crystal	symmetry	theory	result
monoclinic Ta2V4Zn3N3	C2/c, no. 15	r²SCAN	E_form -0.77 eV per atom
hexagonal ordered Sr0.5Ca0.5P	P-62m, no. 189	r2SCAN+rVV10	bulk-to-shear modulus ratio 1.60; vl 5.71 km s⁻¹; speed of sound (transverse waves) 3.33 km s⁻¹; Debye velocity 3.70 km s⁻¹; Debye characteristic temperature 372 K; minimum lattice thermal conductivity κ_min 0.79 W/m-K
monoclinic C17H19NO2	P21, no. 4	r2SCAN+rVV10	E_above_hull 139 meV per atom; crystal binding energy relative to isolated atoms 4.93 eV per atom; crystallographic density Dx 1.38 g cm⁻³
monoclinic Y2RhBi	P21/m, no. 11	r2SCAN+rVV10	interband imaginary permittivity ε″ at 0.5 eV 23; interband imaginary permittivity ε″ at 0.75 eV 26; interband imaginary permittivity ε″ at 1 eV 28; interband imaginary permittivity ε″ at 1.25 eV 27; interband imaginary permittivity ε″ at 1.5 eV 24; interband imaginary permittivity ε″ at 2 eV 17
orthorhombic Ba2Rh4Si5	Cmcm, no. 63	r²SCAN	R(450 nm) 49 %; R(550 nm) 49 %; R(633 nm) 49 %; R(650 nm) 50 %
YBCO-247 (Ba4Y2Cu7O15)	-	r²SCAN	cell volume per atom 13.3 A^3/atom
ScCu2In	P63/mmc	r²SCAN	interband imaginary permittivity ε″ at 3 eV 18; interband imaginary permittivity ε″ at 5 eV 11
tetragonal Ba2ScO4	I4/mmm, no. 139	r²SCAN	intraband plasma frequency 1.41 eV; RMS Fermi velocity 1.46 ×10⁵ m/s; ρ0 × λ 38.9 ×10⁻¹⁶ Ω m²; lowest free-carrier plasma energy 1.22 eV; maximum plasma frequency 1.74 eV; best-axis ρλ 26.5 ×10⁻¹⁶ Ω m²